DFT results

Formula, Space group, Functional, Remark, Enthalpy of formation [eV per atom]
ZrHfS3Se, P3m1, SCAN+rVV10, -, -1.75
ordered Ge0.8Sn0.2, R3m, MACE-MPA-0 (machine-learned potential), -, 0.04
TiRhCu4, F-43m, SOGGA, -, -0.17
LaIr2B2, Fddd, r2SCAN meta-GGA, -, -0.85
Hf3ZrN3, R3m, HSE06 hybrid DFT, -, -1.55
Ta2NbWC2, P3m1, HSE06 hybrid DFT, doubtful: it includes the strain energy of another functional's geometry, -0.57
CaTaO3, Imma, r²SCAN+rVV10, -, -3.12
SrLi4P2, R-3m, HSE06 hybrid DFT, -, -0.93
BaZnIn3, I-4m2, HSE06 hybrid DFT, -, -0.39
Ta3Co4Rh, Cmmm, SevenNet-0 (machine-learned potential), -, -0.25
ordered Sc0.5Al0.5N, Pmc2_1, vdW-DF-cx, doubtful: it includes the strain energy of another functional's geometry, -1.87
CsRb5C2O6F2, Pm, SevenNet-l3i5 (machine-learned potential), -, -1.97